Calculated properties

When Ni10Mg2AsP3 (space group C2, No. 5) is calculated with DFT-r2SCAN, the DOS within ~0.4 eV of EF is 0.555 states/eV per atom and the formation energy referenced to the Immm phases of MgNi5P2 and MgNi5As2 is 3.513 meV/atom.

When a neutral Nb antisite on the Mo site (Nb_Mo) in MoNbSe4 (space group R3m, No. 160) (24-atom cell) is calculated with HSE06+D3(BJ), the DOS within ~0.4 eV of EF is 0.449 states/eV per atom.

When Al5Ag3 (space group P2/m, No. 10) is calculated with TM, the DOS within ~0.4 eV of EF is 0.310 states/eV per atom.

We ran DFT-HSE06 on SnGa4Pd3Ba2 (space group C222, No. 21) and found that its DOS within ~0.4 eV of EF is 0.443 states/eV per atom.